Simulation summary

Calculations on Ga2Al2As2PSb in P2 with hybrid DFT (HSE06) yield a max. Γ phonon freq. (computed cell) of 394.9 cm⁻¹ and an E_mix (ref. Ga2Al2As3Sb and Ga2Al2P3Sb, both Cmm2) of 2.962 meV atom⁻¹.